Calculated properties

| compound | symmetry | case | theory | ²⁷Al nuclear quadrupole coupling constant (NQCC) [MHz] | atomic spin population (Voronoi partitioning) [electrons] |
|---|---|---|---|---|---|
| wurtzite AlN | P6_3mc | iron at the aluminum position, charge +1, spin 2, about C3v symmetry, nucleus: Al with 4 N at 1.87 to 1.95 Å, 3.12 Å from the atom with the most spin, mean of 3 alike | PBEsol on HSE06 geometries | 6.01 | 0.011 |